Simulation summary

tetragonal CaFe2Al2B in P4/mmm, tetragonal / r2SCAN / resistivity times mean free path along worst axis 29.2 ×10⁻¹⁶ Ω m²
monoclinic Sr3Ag2Au4 in C2/m, monoclinic / r2SCAN / states at the Fermi level per eV per atom of its element (Sr 4d) 0.34 / states at the Fermi level per eV per atom of its element (Ag 4d) 0.026 / states at the Fermi level per eV per atom of its element (Au 5d) 0.040
monoclinic Ba2HIO6 in Cm, monoclinic / r2SCAN / electrons per atom (filled shells, O 2p) 5.1 / band centre from the valence band top (filled shells, O 2p) -1.99 eV
Au2SbTe2 in P-3m1 / r2SCAN+rVV10 / mean Bader basin volume (Au) 22.5 Å³ / mean Bader basin volume (Sb) 22.1 Å³ / mean Bader basin volume (Te) 30.0 Å³
monoclinic Cs2K3OsO6 in C2/m, monoclinic / HSE06 / theoretical band gap 1.42 eV
tetragonal La2MgZn4In3 in P-4m2, tetragonal / r2SCAN / nearest neighbours (Zn–In) 2.59 Å / nearest neighbours (Mg–Zn) 2.74 Å / nearest neighbours (La–In) 3.41 Å
monoclinic Gd4NCl5 in C2/m, monoclinic / r2SCAN / electron density of states mass 1.0 m_e / effective density of conduction states at 300 K 2.6e+19 per cm³ / distance to the next conduction band of its spin 0.19 eV / hole mass 0.42 m_e / hole density of states mass 1.5 m_e / effective density of valence states at 300 K 4.7e+19 per cm³
tetragonal ordered Pt3In0.75Ga0.25 in P4/mmm, tetragonal / r2SCAN / volume 15.9 Å³/atom